First-principles data

anti-bixbyite zinc nitride by r2SCAN+rVV10//rev-vdW-DF2 (remark: not checked against measurements) → harmonic enthalpy of formation at 298 K (from solid Zn and N2 gas at 1 bar) -0.074 eV/atom
beta-platinum dioxide (Pnnm) by r2SCAN+rVV10//rev-vdW-DF2 (remark: not checked against measurements) → harmonic enthalpy of formation at 298 K (from solid Pt and O2 gas at 1 bar) -0.656 eV/atom